Simulation summary

Q: What does HSE06 hybrid DFT give for calcium diselenite in Pbca, No. 61?
A: The theoretical smallest valence-to-conduction band separation at the same k-point is 5.11 eV, the crystal density is 3.70 g/cc and the E_compound − E_competing phases is -9 meV atom⁻¹.

Q: What does r2SCAN meta-GGA give for CeIrCu in Imma, No. 74?
A: The magnetization M is 0.28 μB/atom.

Q: What does r2SCAN meta-GGA give for SrCaYRuO6 in Pc, No. 7?
A: The heat of formation is -2.72 eV atom⁻¹.

Task: estimate the DFT (PBEsol) result for Sc2CBi in P63/mmc, No. 194.
Answer: mean atomic volume 18.3 Å3/atom

Task: estimate the r2SCAN meta-GGA result for NbIrZn in P-62m.
Answer: magnetization M 0.00 μB/atom

Q: What does r2SCAN meta-GGA give for Tl3SbO4 in P63?
A: The ε_elec from r2SCAN is 4.81.

Task: estimate the r2SCAN meta-GGA result for Cu7Ag2 in I4/mmm, No. 139.
Answer: bulk modulus K 141 GPa

Q: What does r2SCAN+rVV10 give for Ho5PdSb2 in Pnma, No. 62?
A: The shear modulus G is 38 GPa and the tensile modulus is 96 GPa.

Task: estimate the r2SCAN meta-GGA result for the (111) surface of ZrNiBC in P4/nmm, No. 129 (spin-unpolarized).
Answer: surface energy per unit area 1.90 J m⁻²

Task: estimate the r2SCAN meta-GGA result for Nb18Ga11Sn in C2, No. 5.
Answer: theoretical Eg 0.00 eV

Q: What does r2SCAN meta-GGA give for CaS3O10 in P21/c, No. 14?
A: The single-particle level of the hole polaron measured from the VBM is 2.64 eV and the self-trapping energy of the hole polaron is 1.117 eV.

Task: estimate the r2SCAN+rVV10 result for LiCaAs in Pnma, No. 62.
Answer: shear modulus G 38 GPa and tensile modulus 90 GPa